DFT-PBEsol predicts that hexagonal trititanium aluminide (P63/mmc) has an a of 5.688 angstrom, a c-axis lattice parameter of 4.607 angstrom, a density of 4.389 g/cm^3 and an average nearest-neighbor distance ⟨d_NN⟩ of 2.798 angstrom. As measured, it has a = 5.77, c = 4.62 Å (DO19) and a density of 4.2 g/cm³.
DFT (LDA) predicts that spinel tin(IV) nitride (Fd-3m) has an a of 8.942 angstrom, a density of 7.659 g/cm^3 and an average nearest-neighbor distance ⟨d_NN⟩ of 2.098 angstrom. When Sn3N4 (Fd-3m) is measured, a = 9.037 Å (γ, spinel) and the density is 7.42 g/cm³ (γ, spinel).